Computed values

With r²SCAN, we obtain for Sn2IrO6 [Cmmm] a formation energy of -1.51 eV per atom.

With r²SCAN, we obtain for the lithium strontium iridium oxide LiSr2IrO6 [I4/m] a formation energy of -2.02 eV per atom.